Computed values

β-GaSe in P63/mmc, Ta substituting for Se, 1 in 16 by r2SCAN+D3(BJ) → net spin magnetisation per cell 1 Bohr magnetons, largest local magnetic moment (spin contribution) 0.616 Bohr magnetons
Li2NiCuO4 in P2/m, neutral O vacancy (3-fold site), 32-atom cell by HSE06 (remark: doubtful) → net spin magnetisation per cell 2 Bohr magnetons
cesium rubidium yttrium selenide CsRbY2Se4 in P-6m2, neutral vacancy on the selenium sublattice (site 2 of 2), 32-atom host supercell by r2SCAN → net spin magnetisation per cell 0.000 Bohr magnetons, largest local magnetic moment (spin contribution) 0.000 Bohr magnetons
CaNiPt3O8 in R-3m, neutral Ni-on-Pt antisite, 26-atom cell by r2SCAN → net spin magnetisation per cell 4 Bohr magnetons, largest local magnetic moment (spin contribution) 1.701 Bohr magnetons
PtS2O8 in C2/m, antimony substituting for platinum, 1 of 4 replaced by optB88-vdW → net spin magnetisation per cell 1 Bohr magnetons, largest local magnetic moment (spin contribution) 0.254 Bohr magnetons
cadmium zinc sulfide Cd3ZnS4 in R3m, neutral vacancy on the cadmium sublattice (site 1 of 3), 32-atom host supercell by r2SCAN (remark: doubtful: the moment doesn't fit the electron count, so bands are partly filled on this k-mesh) → net spin magnetisation per cell 1.629 Bohr magnetons, largest local magnetic moment (spin contribution) 0.382 Bohr magnetons
In2TeSe in P-6m2, As substituting for Te, 25% As by PBEsol+D3 (remark: doubtful) → net spin magnetisation per cell 0.100 Bohr magnetons, largest local magnetic moment (spin contribution) 0.077 Bohr magnetons
molybdic oxide-II in P2_1/m, phosphorus substituting for molybdenum, 1 of 8 replaced by rVV10 → net spin magnetisation per cell 1 Bohr magnetons, largest local magnetic moment (spin contribution) 0.474 Bohr magnetons